| crystal | system | functional | remark | stable charge with the Fermi level at the VBM of Al0.25Ga0.75N [e] | stable charge with the Fermi level at the CBM of Al0.25Ga0.75N [e] |
|---|---|---|---|---|---|
| Ga dangling bond (backed by three N) with the Ga replaced by Ge, near the interface of Si₃N₄ on the polar faces of Al₀.₂₅Ga₀.₇₅N | 0.6 Å into the Al0.25Ga0.75N from interface 1, the metal face, (0001), of Al0.25Ga0.75N against Si3N4 | HISS | one site in one model; shallow levels aren't counted; the carrier is trapped on other atoms nearby | 2 | -1 |
| O vacancy near the SiO₂/Al₀.₂₅Ga₀.₇₅N interface, polar faces of Al₀.₂₅Ga₀.₇₅N | 4.7 Å into the amorphous SiO2 from interface 2, the N face, (000-1), of Al0.25Ga0.75N against SiO2, at a site bonded to 2 Si | TASK | one site in one model; shallow levels aren't counted; its rebonding leaves an atom further out short of a bond | 2 | 0.00 |